We ran DFT (r2SCAN) on hexagonal AuAg (P-6m2) and found that its elastic stiffness coefficient c13 is 95.30 GPa, its elastic stiffness coefficient c33 is 190.8 GPa, its elastic stiffness coefficient c44 is 26.74 GPa, its Poisson's ratio from the Hill-averaged bulk and shear moduli is 0.396, its polycrystalline longitudinal elastic wave velocity vl is 3.371 km s⁻¹ and its isotropic aggregate VS is 1.399 km s⁻¹.
When tetragonal CuAlSnS4 (I-4) is calculated with DFT (PBEsol), the elastic stiffness coefficient c13 is 32.73 GPa, the elastic stiffness coefficient c33 is 69.23 GPa, the elastic stiffness coefficient c44 is 32.57 GPa, the Poisson's ratio from the Hill-averaged bulk and shear moduli is 0.254, the polycrystalline longitudinal elastic wave velocity vl is 4.454 km s⁻¹ and the isotropic aggregate VS is 2.558 km s⁻¹.
When tetragonal TaRh2Ga (P4/mmm) is calculated with DFT (PBEsol), the elastic stiffness coefficient c13 is 182.5 GPa, the elastic stiffness coefficient c33 is 349.7 GPa, the elastic stiffness coefficient c44 is 128.4 GPa, the direction-averaged Drude plasma frequency is 6.120 eV, the bare in-plane plasma frequency ωp,ab is 6.108 eV and the ħω_p,c is 6.145 eV.
When TaCo2Al (P4/mmm) is calculated with DFT (PBEsol), the elastic stiffness coefficient c13 is 163.5 GPa, the elastic stiffness coefficient c33 is 325.0 GPa, the elastic stiffness coefficient c44 is 124.8 GPa, the Poisson's ratio from the Hill-averaged bulk and shear moduli is 0.302, the polycrystalline longitudinal elastic wave velocity vl is 5.672 km s⁻¹ and the isotropic aggregate VS is 3.019 km s⁻¹.
We ran hybrid DFT (HSE06) on InY2Ag (P4/mmm) and found that its elastic stiffness coefficient c13 is 51.94 GPa, its elastic stiffness coefficient c33 is 99.09 GPa, its elastic stiffness coefficient c44 is 45.64 GPa, its Poisson's ratio from the Hill-averaged bulk and shear moduli is 0.274, its polycrystalline longitudinal elastic wave velocity vl is 4.118 km s⁻¹ and its isotropic aggregate VS is 2.299 km s⁻¹.
We ran DFT (PBEsol) on tetragonal CsAgMgTe2 (I-4m2) and found that its elastic stiffness coefficient c13 is 13.91 GPa, its elastic stiffness coefficient c33 is 32.28 GPa, its elastic stiffness coefficient c44 is 11.86 GPa and its polycrystalline longitudinal elastic wave velocity vl is 2.721 km s⁻¹.
We ran DFT (PBEsol) on Nb2AlN (R-3m) and found that its elastic stiffness coefficient c13 is 164.9 GPa, its elastic stiffness coefficient c33 is 326.0 GPa, its elastic stiffness coefficient c44 is 14.24 GPa, its direction-averaged Drude plasma frequency is 3.413 eV, its bare in-plane plasma frequency ωp,ab is 3.899 eV and its ħω_p,c is 2.131 eV.
We ran N12 on MgAl2Te4 (I-4) and found that its elastic stiffness coefficient c13 is 23.58 GPa, its elastic stiffness coefficient c33 is 42.25 GPa, its elastic stiffness coefficient c44 is 23.39 GPa, its Poisson's ratio from the Hill-averaged bulk and shear moduli is 0.262, its polycrystalline longitudinal elastic wave velocity vl is 3.341 km s⁻¹ and its isotropic aggregate VS is 1.897 km s⁻¹.
We ran DFT (PBEsol) on ZrAuCu (P-6m2) and found that its elastic stiffness coefficient c13 is 102.2 GPa, its elastic stiffness coefficient c33 is 182.8 GPa, its elastic stiffness coefficient c44 is 48.92 GPa, its direction-averaged Drude plasma frequency is 5.128 eV, its bare in-plane plasma frequency ωp,ab is 4.698 eV and its ħω_p,c is 5.894 eV.
We ran DFT (PBEsol) on tetragonal NbSbO5 (P4/n) and found that its elastic stiffness coefficient c13 is 34.15 GPa, its elastic stiffness coefficient c33 is 120.7 GPa, its elastic stiffness coefficient c44 is 38.60 GPa, its Poisson's ratio from the Hill-averaged bulk and shear moduli is 0.195, its polycrystalline longitudinal elastic wave velocity vl is 4.412 km s⁻¹ and its isotropic aggregate VS is 2.716 km s⁻¹.
We ran SOGGA11 on SrZn2P2 (I4/mmm) and found that its elastic stiffness coefficient c13 is 25.28 GPa, its elastic stiffness coefficient c33 is 92.42 GPa, its elastic stiffness coefficient c44 is 1.69 GPa and its Poisson's ratio from the Hill-averaged bulk and shear moduli is 0.383.
When KCu3S2 (P-3m1) is calculated with DFT (PBEsol), the elastic stiffness coefficient c13 is 13.01 GPa, the elastic stiffness coefficient c33 is 18.22 GPa, the elastic stiffness coefficient c44 is 13.97 GPa, the Poisson's ratio from the Hill-averaged bulk and shear moduli is 0.253, the polycrystalline longitudinal elastic wave velocity vl is 3.117 km s⁻¹ and the isotropic aggregate VS is 1.794 km s⁻¹.
We ran DFT (PBEsol) on tetragonal YScZr (I4mm) and found that its elastic stiffness coefficient c13 is 47.52 GPa, its elastic stiffness coefficient c33 is 81.27 GPa, its elastic stiffness coefficient c44 is 40.75 GPa, its direction-averaged Drude plasma frequency is 3.433 eV, its bare in-plane plasma frequency ωp,ab is 3.700 eV and its ħω_p,c is 2.823 eV.
When tetragonal ScIn2AlN4 (I-4) is calculated with DFT (PBEsol), the elastic stiffness coefficient c13 is 131.1 GPa, the elastic stiffness coefficient c33 is 202.1 GPa, the elastic stiffness coefficient c44 is 84.56 GPa, the Poisson's ratio from the Hill-averaged bulk and shear moduli is 0.331, the polycrystalline longitudinal elastic wave velocity vl is 6.543 km s⁻¹ and the isotropic aggregate VS is 3.292 km s⁻¹.
We ran hybrid DFT (HSE06) on rhombohedral YVN2 (R-3m) and found that its elastic stiffness coefficient c13 is 118.7 GPa, its elastic stiffness coefficient c33 is 488.4 GPa, its elastic stiffness coefficient c44 is 175.5 GPa, its Poisson's ratio from the Hill-averaged bulk and shear moduli is 0.217, its polycrystalline longitudinal elastic wave velocity vl is 8.119 km s⁻¹ and its isotropic aggregate VS is 4.880 km s⁻¹.
When tetragonal Ba2ScO3F (P4/nmm) is calculated with hybrid DFT (HSE06), the elastic stiffness coefficient c13 is 58.82 GPa, the elastic stiffness coefficient c33 is 127.1 GPa, the elastic stiffness coefficient c44 is 35.64 GPa, the Poisson's ratio from the Hill-averaged bulk and shear moduli is 0.289, the polycrystalline longitudinal elastic wave velocity vl is 5.204 km s⁻¹ and the isotropic aggregate VS is 2.835 km s⁻¹.